Calculated properties

| Compound | Case | Theory | Remark | Result |
|---|---|---|---|---|
| free-standing HfO2 slab (parent phase: monoclinic P21/c, orientation: (011), cation layers: 8) | 1 × 3 O removed and 1 × 2 N added per 37 Å² of each surface | r2SCAN+rVV10 | not checked against measurements | cation layer 1 effective coordination number (layers numbered from the surface, mean of top and bottom) 4.8; cation layer 2 effective coordination number (layers numbered from the surface, mean of top and bottom) 6.1; cation layer 3 effective coordination number (layers numbered from the surface, mean of top and bottom) 6.7; cation layer 4 effective coordination number (layers numbered from the surface, mean of top and bottom) 6.7 |
| free-standing (111) slab of polar orthorhombic (Pca21) Hf0.5Zr0.5O2 with 5 cation layers | P along c, Hf and Zr ordered on alternate planes, 4 NH substituted for as many O per 45 Å² on each face | r2SCAN+rVV10 | not checked against measurements | CN_eff (cation layer 1 from the polarization's positive face) 5.5; CN_eff (cation layer 2 from the polarization's positive face) 6.7; CN_eff (cation layer 3 from the polarization's positive face) 6.6; CN_eff (cation layer 4 from the polarization's positive face) 6.6; CN_eff (cation layer 5 from the polarization's positive face) 5.8 |
| a free-standing (110) film of 8 cation layers cut from monoclinic (P21/c) ZrO2 | with 1 × (O replaced by 2 F) on each face per 39 Å² cell | r2SCAN+rVV10 | not checked against measurements | cation layer 1 effective coordination number (layers numbered from the surface, mean of top and bottom) 5.8; cation layer 2 effective coordination number (layers numbered from the surface, mean of top and bottom) 6.75; cation layer 3 effective coordination number (layers numbered from the surface, mean of top and bottom) 6.7; cation layer 4 effective coordination number (layers numbered from the surface, mean of top and bottom) 6.7 |